DFT results

When a Cd substitutional on Au (CdAu) in BaCa2Au2 in #139 (1 in 10) is calculated with SevenNet-0 (machine-learned potential), the substitutional energy is 0.88 eV.

We ran r2SCAN+D3(BJ) on a P substitutional on S (PS) (site 3 of 7) in Cd4HgZn2S7 in #8 (1 in 21) and found that its substitutional energy is 2.69 eV.

We ran MACE-MPA-0 (machine-learned potential) on a N substitutional on O (NO) in La4O in #166 (1 in 7) and found that its substitutional energy is 3.07 eV.

We ran DFT-PBEsol on Mo substituting for V in VRh3 in Pm-3m (1 in 8) and found that its substitutional energy is 0.65 eV.